We ran r²SCAN+rVV10 on a Hf atom (in Cl3Hf; bonded to 3 Cl, and to 3 O of the surface) of the adsorbed product of the step O-H* + HfCl4 → O-HfCl3* + HCl on Si(111), with one OH on each top Si atom (coverage 0.87 per nm²) (remark: an idealized termination; the product may have lower forms) and found that its shortest Hf-Cl bond distance is 2.33 Å, its Hf-Cl bond length (max) is 2.49 Å, its distance from Hf to the nearest surface O atom is 1.96 Å, its longest adsorbate–surface Hf–O bond is 2.33 Å and its vertical offset Δz from the highest non-H atom of the pre-adsorption surface is 1.2 Å. When a Hf atom (in Cl3Hf; bonded to 3 Cl, and to 3 O of the surface) of the adsorbed product of the step O-H* + HfCl4 → O-HfCl3* + HCl on (0001) face of GaN with three quarters of its outermost gallium atoms bound to OH and the remainder to H$_2$O (areal coverage of 0.95 per square nanometer) is calculated with r²SCAN+rVV10 (remark: the slab has an unscreened polarization field; the surface is metastable, as it has a lower form; the product may have lower forms), the shortest Hf-Cl bond distance is 2.34 Å, the Hf-Cl bond length (max) is 2.42 Å, the distance from Hf to the nearest surface O atom is 2.13 Å, the longest adsorbate–surface Hf–O bond is 2.21 Å and the vertical offset Δz from the highest non-H atom of the pre-adsorption surface is 1.4 Å.